Crystal, Space group, System, Method, Remark, Result
bridged organosilica glass (SiCOH) with 25% CH2 and 75% O bridges (simulated as Si32C16O48H32), -, "one CO2 molecule, lowest-energy interstitial site of one cell, centre 2.9 Å from the nearest pristine host atom, shortest contact with the host O···H 2.66 Å", rev-vdW-DF2 on r²SCAN+rVV10 geometries, not checked against measurements; the glass is a bond-switching model, "solution energy (from the free gas, negative if bound) -0.38 eV"
gas-phase reaction Ru(EtCp)(dmpd) + H2O → Ru(dmpd)(OH) + EtCpH, -, "dmpd: 2,4-dimethylpentadienyl", ωB97M-V//PBE0-D3(BJ), not checked against measurements, reaction enthalpy at 298 K 228.6 kJ/mol; Gibbs energy of reaction at 298 K and 1 bar 213 kJ/mol; Gibbs energy of reaction at 500 K and 1 bar 203 kJ/mol; Gibbs energy of reaction at 700 K and 1 bar 193 kJ/mol
"hydroxylated ZrO2(-111) in the monoclinic phase, with 4.5 bridging OH/nm²", -, "bis(ethylcyclopentadienyl)ruthenium adsorbed on a full inhibitor layer of aniline (bound by aniline + OH* → C6H6N* + H2O; 2.3 per nm²), cell footprint 1.33 nm²", optB88-vdW//r²SCAN+rVV10, not checked against measurements, molecular adsorption energy (negative if bound) -1.21 eV
H adatom on the Si-terminated NiSi2(111) surface, -, "2.0 × 10¹⁴ H atoms/cm², lowest-energy position", BEEF-vdW on rescaled rev-vdW-DF2 geometries, the same calculation in rev-vdW-DF2 missed its lab check on pure metals, "adsorption energy (H taken from gaseous ½ H2, negative if exothermic) -0.26 eV"
"H-covered Si(001)-2×1, strained by +3.0% in its plane", -, "reaction Ge2H6(g) + H* → GeH3* + GeH4(g) (exchange with a surface group; the molecule's Ge atom gives one of its own H atoms to the leaving group, and takes the surface's) at a surface Si atom, 2.51 nm² cell", transition-state theory on r²SCAN+rVV10, not checked against measurements, "log10 of the rate constant of crossing the barrier in s⁻¹ (from the adsorbed state, 800 °C) 6.2; log10 of the rate constant of crossing the barrier in s⁻¹ (from the adsorbed state, 1000 °C) 7.4"
second TS of Si-N bond scission by the NH2O⁻ ion in aqueous solution (Si(OH)3-N(SiH3)2 cluster model of silicon nitride), -, "3 further explicit waters, etchant at 1 mol/L, associative path; at this point: Si-N breaks", ωB97M-V/SMD//B3LYP-D4, -, Si-N Wiberg bond order (bond to the leaving group) 0.25; intrinsic atomic orbital charge on the central Si 1.86 e; intrinsic atomic orbital charge on the leaving N -1.35 e
CH4 adsorbed on the clean Ta(110) surface, -, "adsorbed without dissociation, 0.81/nm²", rev-vdW-DF2, the same calculation in r2SCAN+rVV10 missed its lab check, adsorption energy (negative if bound) -0.11 eV
rhombohedral LaAlO3, R-3c, "vacancy of Al next to a vacancy of O, charge -1, atom: Al with 6 O at 1.82 to 1.92 Å, 3.8 Å from the defect", PBEsol ΔSCF on r²SCAN geometries, "such values missed their lab check, which had only other elements", core-level Al 2p binding-energy shift (relative to the perfect crystal) -0.42 eV
amorphous SiO2 with 4.1 OH per nm², -, "C atom (in C7H20NSi, which has no bond to the surface; bonded to 3 H and Si; one of 3 alike) of reacted SiMe3(NEt2) (turned into C7H20NSi (with H from the slab, with no bond to the surface)), coverage 0.69 per nm²", r²SCAN+rVV10, "one small patch, and a learned potential made the glass; the surface is metastable, as it has a lower form; other products may be lower", bond length C-H 1.09 Å; bond length C-Si 1.85 Å; height above the adsorbate-free surface's top heavy atom 0.2 Å
"InGaZnO4 (amorphous, quench rate = 270 K/ps)", -, "O atom (neighbours Ga at 1.79 Å (which has 4 O), Ga at 1.82 Å (4 O), In at 2.55 Å (4 O); 2.3 Å from the defect) at an O vacancy (charge 0; the missing O was bonded to 2 In and 1 Ga; nearest metals In at 1.0 Å, In at 2.2 Å, Ga at 2.9 Å, Ga at 3.4 Å and Zn at 3.7 Å), 1 eV line broadening, absolute energy scale set by the measured peak of ZnO", r²SCAN with a full core hole, such values missed their lab check; a learned potential made the glass; the structure isn't a minimum in HSE06, onset of the O K-edge absorption (where the cross-section reaches 0.25 Mb) 531.80 eV; centroid of the O K-edge absorption (over 528 to 548 eV) 538.48 eV; peak energy of the O K-edge absorption (1st of 3 peaks) 534.5 eV; peak energy of the O K-edge absorption (2nd of 3 peaks) 540.4 eV; peak energy of the O K-edge absorption (3rd of 3 peaks) 543.3 eV
otherwise clean silicon(111)-2×2 with adatoms, -, "reaction Br* + H* → HBr(g) (recombinative desorption) at an adatom and the nearest rest atom (Si-Br and Ge-H), cell cross-section 1.54 nm² parallel to the surface", transition-state theory on HSE06-D3(BJ)//r²SCAN+rVV10, r2SCAN+rVV10 missed its lab check on barriers; the products lie above the transition state; the saddle may be that of another motion, log10 of the rate constant of crossing the barrier in s⁻¹ (400 °C) -0.9; log10 of the rate constant of crossing the barrier in s⁻¹ (600 °C) 2.4; log10 of the rate constant of crossing the barrier in s⁻¹ (800 °C) 4.4; log10 of the rate constant of crossing the barrier in s⁻¹ (1000 °C) 5.8
rearranged bare β-Ga2O3(010) after HF adsorption to a coverage of 2.9 nm⁻², -, "removal of one surface atom as GaF3(g), simulation cell with a 1.37 nm² cross-section parallel to the surface", r²SCAN+rVV10, "not checked against measurements; a rebuilt layer, which a real surface needn't reach; an upper bound", "removal energy (at the easiest site found, with any ligands taken from the surface) 5.75 eV"